Within vdW-DF2, Sn<sub>2</sub>GePb (space group P-4m2) (remark: doubtful) is found to have a mean magnitude of the group velocity on the Fermi surface of 5.732 10⁵ m/s.

LiV2O4 (space group P21/m) was studied in PBEsol, where its net spin moment equals 0.43 μB per atom.